Calculated properties

Within harmonic transition-state theory on optB88-vdW//rev-vdW-DF2, the reaction Ru(C2H5)Cp(CO)2* → Ru(C2H4)Cp(CO)2* + H* on Ru(0001) precovered with 5.0 C2H5 per nm² (1.59 nm² cell) (remark: the same calculation in rev-vdW-DF2 missed its lab check on clean surfaces' barriers; the layer rearranges into a higher form than its reference, and a lower one may exist; the search may have missed a lower arrangement of the layer; may be too fast, as any rise to the separated fragments isn't counted) is found to have a log10 of the forward rate constant in s⁻¹ (200 °C) of 1.5, a log10 of the forward rate constant in s⁻¹ (300 °C) of 3.5, a log10 of the forward rate constant in s⁻¹ (400 °C) of 5.0 and a log10 of the reaction probability per collision from the gas (300 °C, if the layer doesn't block it) of -5.9. Within harmonic transition-state theory on r2SCAN+rVV10//rev-vdW-DF2, the reaction MoO2(acac)2* + H* → MoO2(acac)* + Hacac* on Mo(110) (Hacac: acetylacetone (enol), acac: acetylacetonate) (remark: the same calculation in rev-vdW-DF2 missed its lab check on barriers; the saddle is only one stage's, and another may be higher; DFT didn't follow the whole path) is found to have a log10 of the forward rate constant in s⁻¹ (200 °C, per site at unit coverages) of -6.4, a log10 of the forward rate constant in s⁻¹ (300 °C, per site at unit coverages) of -3.0, a log10 of the forward rate constant in s⁻¹ (400 °C, per site at unit coverages) of -0.6 and a log10 of the backward rate constant in s⁻¹ (300 °C, per site at unit coverages) of -4.2.